Computed values

Sc₂Ag₃Sb₃ (R3c, #161) by DFT (r2SCAN) -> E_f -0.47 eV per atom
Sr₄Y₂(Se₂)(P₂Se₆)Se₄ (P-1, #2) by DFT (r2SCAN) -> E_f -1.49 eV per atom
Sr2MoO5 (P21/c) by r²SCAN+rVV10 -> E_f -2.79 eV per atom
Mg₃ScAlN₄ (P2/m, #10) by DFT (r2SCAN) -> E_f -1.33 eV per atom
Pt₂CuGe (I4/mmm, #139) by DFT (r2SCAN) -> E_f -0.26 eV per atom
TaCO₄ (P2₁/c, #14) by DFT (r2SCAN) -> E_f -2.26 eV per atom
Na₂OsF₇ (P-1, #2) by r²SCAN+rVV10 -> E_f -2.45 eV per atom
tellurium(II) oxide (TeO) (P2₁, #4) by r²SCAN+rVV10 -> E_f -0.77 eV per atom